{"formula": "gas-phase reaction Mn(MeCp)(CO)3 → Mn(MeCp)(CO)2 + CO", "xc": "PBE0-D3(BJ)", "remark": "this method missed its lab check; a ground state's spin is unsure", "bond dissociation enthalpy at 298 K [kJ/mol]": 202.3, "ΔS of reaction at T = 298 K and p = 1 bar [J/(mol K)]": 177}
{"formula": "gas-phase reaction ReCp(C2Me2)(CO)2 → ReCp(C2Me2)(CO) + CO", "case": "C2Me2: 2-butyne", "xc": "ωB97M(2)//PBE0-D3(BJ)", "remark": "not checked against measurements", "bond dissociation enthalpy at 298 K [kJ/mol]": 142.9}
{"formula": "the gas-phase reaction WH6 → WH5 + H", "xc": "CCSD(T)//PBE0-D3(BJ)", "remark": "not checked against measurements", "bond dissociation enthalpy at 298 K [kJ/mol]": 273.6}
{"formula": "the gas-phase reaction SnMe3(OSiH3) → SnMe2(OSiH3) + Me", "xc": "PBE0-D3(BJ)", "bond dissociation enthalpy at 298 K [kJ/mol]": 282.4, "ΔS of reaction at T = 298 K and p = 1 bar [J/(mol K)]": 153}
{"formula": "gas-phase reaction SiF3(NEtMe) → SiF2(NEtMe) + F", "xc": "ωB97M(2)//PBE0-D3(BJ)", "bond dissociation enthalpy at 298 K [kJ/mol]": 674.7}
{"formula": "the gas-phase reaction Mo(PF3)5 → Mo(PF3)4 + PF3", "xc": "r²SCAN-D4//PBE0-D3(BJ)", "remark": "this method missed its lab check", "bond dissociation enthalpy at 298 K [kJ/mol]": 166.8}
{"formula": "gas-phase reaction AlBr3(AsH3) → AlBr3 + AsH3", "xc": "PBE0-D3(BJ)", "remark": "this method missed its lab check", "bond dissociation enthalpy at 298 K [kJ/mol]": 67.4, "ΔS of reaction at T = 298 K and p = 1 bar [J/(mol K)]": 142}
{"formula": "gas-phase reaction RuH2(PF3)4 → RuH2(PF3)3 + PF3", "xc": "PBE0-D3(BJ)", "remark": "this method missed its lab check", "bond dissociation enthalpy at 298 K [kJ/mol]": 189.8, "ΔS of reaction at T = 298 K and p = 1 bar [J/(mol K)]": 171}
{"formula": "gas-phase reaction SiPhF3 → SiF3 + Ph", "xc": "ωB97M(2)//PBE0-D3(BJ)", "remark": "not checked against measurements", "bond dissociation enthalpy at 298 K [kJ/mol]": 463.1}
{"formula": "gas-phase reaction NbBr4 → NbBr3 + Br", "xc": "CCSD(T)//PBE0-D3(BJ)", "remark": "not checked against measurements", "bond dissociation enthalpy at 298 K [kJ/mol]": 336.5}
{"formula": "gas-phase reaction Sc(NHMe)3 → Sc(NHMe)2 + NHMe", "xc": "ωB97M-V//PBE0-D3(BJ)", "remark": "not checked against measurements", "bond dissociation enthalpy at 298 K [kJ/mol]": 389.9, "ΔG (298 K, 1 bar) [kJ/mol]": 340, "ΔG (500 K, 1 bar) [kJ/mol]": 304, "ΔG (700 K, 1 bar) [kJ/mol]": 269}
{"formula": "gas-phase reaction Ga(dmap) → Ga + dmap", "case": "dmap: 1-dimethylamino-2-propoxo", "xc": "CCSD(T)//PBE0-D3(BJ)", "remark": "not checked against measurements", "bond dissociation enthalpy at 298 K [kJ/mol]": 443.9}